Computed values

Q: What does HSE06 give for HfPtSi [F-43m]?
A: The computed band-gap energy is 1.73 eV.

Q: What does LDA give for Ni2AuAl [P4/mmm, #123] (lattice parameters set to Ni2AuGa values)?
A: The computed band-gap energy is 0.00 eV.

Task: estimate the HSE06 result for NaAgCdGeSe4 [I-4, #82] (+1% uniaxial strain parallel to [100]).
Answer: computed band-gap energy 1.83 eV

Task: estimate the WC result for Mg2NH [R-3m, #166].
Answer: computed band-gap energy 2.04 eV

Task: estimate the AM05 result for Li2CdSnTeSe3 [Cm, #8].
Answer: computed band-gap energy 0.95 eV

Q: What does vdW-DF3-opt2 give for VSe [Pnma, #62]?
A: The computed band-gap energy is 0.00 eV.

Task: estimate the HSE06 result for SiSnO4 [P21/c, #14].
Answer: computed band-gap energy 4.12 eV

Q: What does HSE06 give for BaPbF6 [R-3m, #166]?
A: The computed band-gap energy is 5.31 eV.

Task: estimate the HSE06 result for BaMgPF [P4/nmm, #129].
Answer: computed band-gap energy 2.48 eV

Q: What does r²SCAN give for SrSi4O9 [C2, #5]?
A: The computed band-gap energy is 5.42 eV.

Q: What does r2SCAN+D4 give for BaSrSe2O6 [R-3, #148]?
A: The computed band-gap energy is 4.72 eV.

Q: What does v2-sregTM give for La2YAlN [P4/mmm, #123]?
A: The computed band-gap energy is 0.00 eV.

Q: What does mBJ give for MgLu2O4 [Cmce, #64] (lattice parameters set to MgLa2O4 values)?
A: The computed band-gap energy is 5.02 eV.

Task: estimate the WC result for HgZn5S3Se3 [P3m1, #156].
Answer: computed band-gap energy 0.88 eV

Task: estimate the DD-RSH-CAM result for ScSeF [C2/m].
Answer: computed band-gap energy 3.11 eV

Task: estimate the HSEsol+SOC result for Ti2RhCuAl2 [P-6m2].
Answer: computed band-gap energy 0.00 eV